First-principles data

| formula | symmetry | method | remark | result |
|---|---|---|---|---|
| YPdGe2 | Cmcm | r²SCAN | - | unscreened Drude ħω_p 4.71 eV; minimum unscreened ħω_p over polarizations 2.91 eV; lowest volume plasmon energy Ep 15.04 eV; solar absorptance of an opaque sample 42 %; T_vis of a 10 nm film 26 %; energy width ΔE of the hyperbolic window 0.00 eV |
| LaOSe | Cmce | r²SCAN | - | lanthanum 5d occupation number per atom 1.2; occupied La 5d band centre relative to the VBM -4.08 eV; lanthanum 4f occupation number per atom 0.2; occupied La 4f band centre relative to the VBM -3.29 eV; oxygen 2p occupation number per atom 4.7; occupied O 2p band centre relative to the VBM -3.93 eV |
| Zr3NbRu4 | Pmmm | r²SCAN | metallic, and in good metals electrons carry most of the heat | B/G ratio 2.57; speed of longitudinal sound waves 5.73 km/s; sound velocity vT (shear mode) 2.90 km/s; mean acoustic wave velocity 3.25 km/s; Debye characteristic temperature 377 K; amorphous limit of the lattice thermal conductivity 0.98 W m-1 K-1 |
| trigonal MnSiF6·6H2O | P-3 | r2SCAN+U+rVV10 | - | average Bader volume per Mn atom 10.2 Å^3; average Bader volume per H atom 1.8 Å^3; average Bader volume per Si atom 2.3 Å^3; average Bader volume per O atom 19.4 Å^3; average Bader volume per F atom 14.7 Å^3 |